Sc₂AlN₃ (space group C2/c), (010) slab, 4.6 Å thick layer by RPBE (remark: doubtful: it includes the strain energy of another functional's geometry) => surface energy 2.7 J/m²
PdSeS (space group P21/c), (001) surface, 5.7 Å film by PET-OMAD-S (machine-learned potential) => surface energy 0.7 J/m²
MgCd₃Se₂Te₂ (space group P3m1), (11-20) slab, 11.3 Å thick layer by PBE => surface energy 0.2 J/m²
wurtzite AlAs (space group P6₃mc), (11-20) slab, 10.0 Å thick layer by PBEsol+D3(BJ) (remark: doubtful: it includes the strain energy of another functional's geometry) => surface energy 1.0 J/m²
TaV (space group Cmmm), (100) surface, 4.8 Å film by PBEsol (remark: doubtful: it includes the strain energy of another functional's geometry) => surface energy 2.6 J/m²
α-Tl, (11-20) slab, 8.6 Å thick layer by PBE (remark: doubtful: it includes the strain energy of another functional's geometry) => surface energy 0.3 J/m²; vs experimental value: Tl (phase not stated): mean surface energy 0.56 J/m² (553 K)
SnGe (space group Fmmm), (100) slab, 5.5 Å thick layer by SevenNet-0 (machine-learned potential) => surface energy 0.3 J/m²
Cd₂SSe (space group P3m1), (11-20) slab, 6.4 Å thick layer by revPBE+D3(BJ) (remark: doubtful: it includes the strain energy of another functional's geometry) => surface energy 0.5 J/m²
GaBAs2 (space group R3m), (11-20) surface, 14.9 Å film by PET-OMat-S (machine-learned potential) => surface energy 0.3 J/m²
GeSi₂N₄ (space group P2₁/m), (010) slab, 7.4 Å thick layer by revTPSS (remark: doubtful: it includes the strain energy of another functional's geometry) => surface energy 2.5 J/m²
ZrHfC₂ (space group R-3m), (10-10) slab, 3.8 Å thick layer by r2SCAN => surface energy 2.9 J/m²
GeSiO₄ (space group I4₁md), (110) slab, 4.3 Å thick layer by PBE (remark: doubtful: it includes the strain energy of another functional's geometry) => surface energy 0.8 J/m²
AgTaO₃ (space group R-3c), (11-20) slab, 8.2 Å thick layer by PBEsol => surface energy 1.1 J/m²
CaPbTe₂ (space group R-3m), (11-20) slab, 6.8 Å thick layer by PET-OMat-S (machine-learned potential) => surface energy 0.5 J/m²
θ-Al₂Cu (space group I4/mcm), (100) slab, 12.0 Å thick layer by EAM (force field) => surface energy 1.3 J/m²
baddeleyite-type TiO₂ (space group P2₁/c), (010) slab, 4.9 Å thick layer by PBE (remark: doubtful: it includes the strain energy of another functional's geometry) => surface energy 1.5 J/m²; vs experimental value: TiO2 (rutile, P42/mnm): mean surface energy 2.2 J/m² (surface enthalpy)
Pb7S6Se (space group C2/m), (110) surface, 8.3 Å film by PET-OMAD-S (machine-learned potential) => surface energy 0.4 J/m²
Si₂CGe (space group P3m1), (11-20) slab, 5.2 Å thick layer by PBE => surface energy 0.6 J/m²
Hg (space group P6/mmm), (11-20) slab, 14.0 Å thick layer by PBE => surface energy 0.1 J/m²
Ni₃Sn₂Sb₂ (space group C2/m), (001) slab, 15.3 Å thick layer by vdW-DF-cx (remark: doubtful: it includes the strain energy of another functional's geometry) => surface energy 1.1 J/m²
NaBiF₆ (space group Fm-3m), (001) slab, 4.3 Å thick layer by SevenNet-0 (machine-learned potential) => surface energy 0.1 J/m²
MnBi (space group P6₃/mmc), (10-10) slab, 3.7 Å thick layer by PBEsol => surface energy 0.8 J/m²
ScCdInO₄ (space group R3m), (11-20) slab, 3.4 Å thick layer by LDA => surface energy 1.0 J/m²
AgInTe2 (space group R3m), (11-20) surface, 7.0 Å film by WC => surface energy 0.3 J/m²
rutile VO₂ (space group P4₂/mnm), (100) slab, 11.3 Å thick layer by vdW-DF2 (remark: doubtful: it includes the strain energy of another functional's geometry) => surface energy 0.7 J/m²
HfO₂ (space group Pbca), (001) slab, 5.1 Å thick layer by PBE (remark: doubtful: it includes the strain energy of another functional's geometry) => surface energy 1.5 J/m²
rock-salt ZrC (space group Fm-3m), (001) surface, 9.4 Å film by PBE => surface energy 1.6 J/m²; vs experimental value: ZrC (Fm-3m): mean surface energy 0.9 J/m²
ilmenite-type ZnTiO₃ (space group R-3), (0001) slab, 13.8 Å thick layer by r2SCAN => surface energy 0.7 J/m²
Li₂AgCl₃ (space group Immm), (010) slab, 7.9 Å thick layer by PBE (remark: doubtful: it includes the strain energy of another functional's geometry) => surface energy 0.2 J/m²
B₂NP (space group R3m), (11-20) slab, 8.7 Å thick layer by PBEsol (remark: doubtful: it includes the strain energy of another functional's geometry) => surface energy 0.6 J/m²
wurtzite GaAs, (10-10) slab, 13.7 Å thick layer by r2SCAN => surface energy 0.6 J/m²; vs experimental value: GaAs (zinc-blende, F-43m): surface energy 0.86 J/m² ((110) face)
NiS (space group P4₂/mmc), (101) slab, 8.5 Å thick layer by PBEsol => surface energy 0.7 J/m²